orthorhombic Ca2Si (space group #62)
functional: a calculation of effective masses (r2SCAN on HSE06's structure, without spin-orbit coupling)
hole effective mass in the lightest direction: 0.24 m0
highest hole effective mass in any crystal direction: 2.03 m0
vertical energy spacing from the valence band edge to the next band below: 0.39 eV
minimum energy separation to the next conduction band for states near the CBM: 0.63 eV
closest approach in energy of the top valence band to the next lower band around the VBM: 0.29 eV
average effective mass of the heavier carrier (r2SCAN): 0.57 m0

HfSeS (space group R3m)
functional: a calculation of effective masses (r2SCAN on HSE06+D3's structure, without spin-orbit coupling)
hole effective mass in the lightest direction: 0.33 m0
highest hole effective mass in any crystal direction: 1.61 m0
vertical energy spacing from the valence band edge to the next band below: 0.00 eV
minimum energy separation to the next conduction band for states near the CBM: 2.94 eV
closest approach in energy of the top valence band to the next lower band around the VBM: 0.00 eV

rhombohedral BiI3
functional: a calculation of effective masses (r2SCAN on HSE06+D3's structure, without spin-orbit coupling)
hole effective mass in the lightest direction: 1.41 m0
highest hole effective mass in any crystal direction: 1.51 m0
vertical energy spacing from the valence band edge to the next band below: 0.28 eV
minimum energy separation to the next conduction band for states near the CBM: 0.08 eV
closest approach in energy of the top valence band to the next lower band around the VBM: 0.01 eV
average effective mass of the heavier carrier (r2SCAN): 1.48 m0

BaPbGa4O8 (space group Imm2)
functional: a calculation of effective masses (r2SCAN on HSE06's structure, without spin-orbit coupling)
hole effective mass in the lightest direction: 5.31 m0
highest hole effective mass in any crystal direction: 10.09 m0
vertical energy spacing from the valence band edge to the next band below: 0.89 eV
minimum energy separation to the next conduction band for states near the CBM: 0.86 eV
closest approach in energy of the top valence band to the next lower band around the VBM: 0.74 eV